Computed values

formula	system	functional	remark	Ev of the slab's upper half relative to E_vac [eV]	vacuum-referenced CBM projected on the upper half of the slab [eV]
Ge(111) with a full top-site Cl termination (one Cl per top Ge atom) after adsorbing 6.4 Cl per nm²	1.25 nm² cell	r2SCAN+rVV10	a rebuilt layer, which a real surface needn't reach; this method missed its lab check on level shifts	-6.40	-5.52
initially clean rutile SnO2(110) with 4.7 adsorbed HF molecules per nm²	1.29 nm² cell	HSE06//r2SCAN+rVV10	sensitive to the slab's thickness	-9.53	-5.65
initially bare α-Al2O3(0001), after replacing 5.1 O per nm² by S	1.37 nm² cell	HSE06//r2SCAN+rVV10	a rebuilt layer, which a real surface needn't reach	-6.86	-3.48
(001) surface of anatase TiO2, initially clean, following adsorption of 0.8 HCl nm⁻²	1.28 nm² cell	HSE06//r2SCAN+rVV10	a rebuilt layer, which a real surface needn't reach; the starting surface has a lower form	-8.16	-4.57